{"formula": "hydroxylated α-cristobalite SiO2(101) (single silanols, 4.9 OH/nm²)", "case": "band of the O-H stretch of weakly hydrogen-bonded OH bonded to Si (the lower in wavenumber of 2 such; one mode per cell) at the reacting site before the step O-H* + Hf(MeCp)2Me(OMe) → O-Hf(MeCp)Me(OMe)* + MeCpH, computational cell 1.6 nm² in area", "xc": "rev-vdW-DF2", "remark": "such values missed their lab check in r2SCAN+rVV10", "band position (harmonic approximation) [cm^-1]": 3540}